Computed values

MACE-MPA-0 (machine-learned potential) gives ZrNbO₄ (space group P4̄m2, no. 115) a C11 of 314.8 GPa, a C12 of 225.0 GPa, a C13 of 83.55 GPa, a C33 of 280.8 GPa and a C44 of -36.22 GPa.